Simulation summary

compound, symmetry, system, theory, remark, result
Rh, "Fm-3m, #225", "cleavage fracture on a (111) plane decorated with Sc_Rh substitutional defects, scandium sheet concentration 4.0/nm², equivalent to 1 in every 4 primitive planar cells, neutral supercell, split at an interlayer distance of 2.19 Å", r2SCAN meta-GGA, this method missed its lab check; r2SCAN probably overstates the clean faces' magnetism, "segregation energy per Sc atom from the bulk to the relaxed fracture surface (negative for an embrittler) -0.24 eV; relaxed (W_sep − W_sep,pure)/W_sep,pure -3.3 %"
monoclinic HfO2, P21/c, "Sc on Hf's site next to interstitial H, charge +1, spin 1/2, about C1 symmetry, nucleus: O with 3 Hf at 2.02 to 2.21 Å, 2.74 Å from the atom with the most spin", HSE06 hybrid DFT, -, a_iso(¹⁷O) -9.57 MHz; electron–nuclear dipolar coupling constant T for ¹⁷O (A∥ = A_iso + 2T) -9.55 MHz; e²qQ/h for ¹⁷O -0.98 MHz; nuclear quadrupole coupling asymmetry η 0.15; net unpaired spin inside the atomic Voronoi polyhedron 0.054 electrons; atomic s spin population ρs (PAW sphere) 0.002 electrons
In2O3 in the amorphous phase, -, O vacancy (charge +2), r2SCAN meta-GGA, not checked against measurements; a learned potential made the glass; with the core hole its sign may differ; some sites aren't minima in HSE06; some sites include a lasting rearrangement of the glass, "O 1s initial-state core-level shift, 1σ across 29 sites, per-site mean over O within 4 Å of the defect, relative to the same atoms without the defect 0.09 eV"
zinc blende GaAs, "F-43m, #216", "S_{As} center, lowest-energy configuration for each charge state", HSE06 hybrid DFT, -, "ΔE_form at ε_vol = -1.5% (hydrostatic), q = +1, EF at VBM -14 meV; ΔE_form at ε_vol = +1.5% (hydrostatic), q = +1, EF at VBM 13 meV; E_form(ε_biax = -2%) − E_form(ε_biax = 0), (001) plane, q = +1, EF = EV 53 meV; E_form(ε_biax = +2%) − E_form(ε_biax = 0), (001) plane, q = +1, EF = EV 154 meV; ΔEf (q = +1, EF = E_VBM) at -1% strain under uniaxial stress along [110] 53 meV; ΔEf (q = +1, EF = E_VBM) at +1% strain under uniaxial stress along [110] 38 meV"
ferroelectric Pca21-phase ZrO2 with uncompensated V_O (1.56% of O sites), -, "(111) orientation, +2% equibiaxial strain, Zr32O63 simulation cell, homogeneous P reversal via polar/spacer layer role exchange", HSE06 on r²SCAN+rVV10 geometries, -, computed band-gap energy (at the transition state) 2.24 eV
HfZrO4, "Pc, #7", "Ta_{Hf}–H_{i} center, ordered alloy, lowest-energy configuration for each charge state", r2SCAN meta-GGA, not checked against measurements, ε(-1/-2) − Ev 4.08 eV; pressure coefficient of ε(-1/-2) − EV 15 meV/GPa; pressure derivative of the (-1/-2) level depth below the conduction-band minimum -2 meV/GPa
"bare, unpassivated (110) In0.5Ga0.5As", -, "N atom (bonded to 3 H, and to Ga of the surface) of intact adsorbed NH3, adsorbed at a surface density of 0.69 × 10¹⁴ per cm²", HSE06 ΔSCF on r²SCAN+rVV10 geometries, "its lab check passed, but had no case like this; the alloy is an ordered stand-in", "N 1s core-level binding energy (CLBE, from the surface's pre-adsorption vacuum level, aligned to one measured peak) 405.35 eV"
the gas-phase protolysis Pt(CH3)(NH2)2Cp + NH3 → Pt(NH2)3Cp + CH4, -, -, PW6B95-D3(BJ)//ωB97X-D3(BJ), the same calculation in ωB97M-V missed its lab check on transition metals' reaction enthalpies; a ground state's spin is unsure, 298 K reaction enthalpy 29.4 kJ mol⁻¹